Simulation summary

ordered BaAl$_{2}$Si$_{1.5}$Ge$_{0.5}$ (P-4m2), neutral Al monovacancy (VAl) (site 1 of 3), 30-atom cell, from the pure elements | DFT-PBEsol | formation enthalpy 0.13 eV
Al$_{3}$NAsSb (Cm), neutral Al monovacancy (VAl) (site 1 of 6), 36-atom cell, from the pure elements | DFT-HSE06 (remark: doubtful: it includes the strain energy of another functional's geometry) | formation enthalpy 1.52 eV
Sc$_{6}$GeTe$_{5}$ (C2/m) | DFT-HSE06 | N(E) within ~0.4 eV of E$_{F}$ 0.436 states/eV per atom
Ba$_{4}$NaAgLi$_{2}$Te$_{4}$F$_{4}$ (I-42m) | DFT-PBEsol | V/N 24.8 Å³ per atom
TaMn2B4 (Immm), P substituting for B (3-fold site), 1 in 20 | DFT-PBEsol | cell parameter a 3.048 Å | b 3.138 Å | unit-cell parameter c 12.84 Å | average distance from the dopant site to its 3 nearest neighbors 1.978 Å | change in cell volume per atom 2.196 %
ordered Mg$_{0.25}$Cd$_{0.5}$Zn$_{0.25}$Te (Pmm2), substitutional Na on the Mg site (NaMg), 1 in 4 | DFT-r2SCAN | cell parameter a 4.534 Å | b 9.181 Å | unit-cell parameter c 6.424 Å | average distance from the dopant site to its 4 nearest neighbors 2.961 Å | change in cell volume per atom 0.948 %
MgY$_{2}$Au, slab cut parallel to the (110) plane, about 8 Å thick, with Hg for the outermost Au | DFT-HSE06 | calculated band gap E$_{g}$ 0.00 eV
Mn$_{2}$ZnO$_{6}$ (P-31m), neutral Mn monovacancy (VMn), 27-atom cell | DFT-r2SCAN | N(E) within ~0.4 eV of E$_{F}$ 0.312 states/eV per atom | spin polarisation in the vicinity of the Fermi level 99.05 % | net spin magnetic moment per cell 5 Bohr magnetons | largest on-site spin moment 2.364 Bohr magnetons
ZrTa$_{5}$Al$_{2}$C$_{4}$ (P-3m1), substitutional W on the Ta site (WTa) (site 3 of 3), 1 in 20 | mTASK | N(E) within ~0.4 eV of E$_{F}$ 0.220 states/eV per atom
La$_{2}$RhSn$_{4}$ (1 1 0) (Amm2), 4.8 Å film | DFT-HSE06 | N(E) within ~0.2 eV of E$_{F}$ 0.440 states/eV per atom
Hf$_{2}$RhZn, slab cut parallel to the (110) plane, about 9 Å thick, with Au for the outermost Rh | optB88-vdW | calculated band gap E$_{g}$ 0.00 eV
ThFeH$_{6}$ (R-3m) | DFT-HSE06 | cell parameter a 4.375 Å | unit-cell parameter c 11.01 Å
V$_{4}$CrMn$_{3}$ (P4/mmm) | GAM | N(E) within ~0.2 eV of E$_{F}$ 0.631 states/eV per atom
Sc$_{5}$SiSe$_{3}$S (Cm) | HSE12s | calculated band gap E$_{g}$ 0.00 eV
ordered Hg$_{0.2}$Mg$_{0.7}$Zn$_{0.1}$Se$_{0.2}$Te$_{0.8}$ (Cm) | DFT-PBEsol | V/N 31.6 Å³ per atom
Y$_{3}$Sc$_{7}$ (1 0 0) (C2/m), 8.3 Å film | PET-OMat-S (machine-learned potential) | E$_{surf}$ 1.04 J m⁻²
AuRhO$_{2}$ (10-10) (P6$_{3}$/mmc), 8.0 Å film | DFT-r2SCAN | ionization energy 4.97 eV
Zr$_{3}$Nb$_{3}$C$_{2}$N$_{4}$ (P4mm), substitutional Pb on the Nb site (PbNb) (site 1 of 3), 1 in 12 | DFT-PBEsol (remark: doubtful) | energy of substitution 5.84 eV
LaBiO$_{4}$ (0 0 1) (C2/c), 4.1 Å film | DFT-HSE06 | calculated direct band gap 2.575 eV
MgAuZn$_{2}$ (1 0 0) (I-4m2), 12.2 Å film | DFT-r2SCAN | average nearest-neighbor distance 2.732 Å | slab thickness d between the centres of the outermost atoms 10.49 Å | shortest interatomic distance d$_{min}$ 2.685 Å
V4ZnC2S (P-6m2), neutral Zn vacancy, 32-atom cell, from the pure elements | DFT-HSE06 (remark: doubtful: it includes the strain energy of another functional's geometry) | formation enthalpy 2.36 eV
TaGe (0 0 1) (P2$_{1}$3), 12.7 Å film | DFT-r2SCAN | average nearest-neighbor distance 2.619 Å | slab thickness d between the centres of the outermost atoms 11.40 Å | shortest interatomic distance d$_{min}$ 2.589 Å
Pd$_{12}$Ag$_{3}$Cu (P4/mmm), neutral Pd on the Ag site (PdAg) (site 1 of 2), 32-atom cell | DFT-r2SCAN | average displacement of first-nearest-neighbor atoms away from the defect site -0.015 Å | maximum host-atom displacement 0.023 Å
MoFe4 (I4/mmm), (101) surface, 8.4 Å film | WC | N(E) within ~0.2 eV of E$_{F}$ 1.012 states/eV per atom | spin polarisation in the vicinity of the Fermi level -23.58 % | largest on-site spin moment 3.063 Bohr magnetons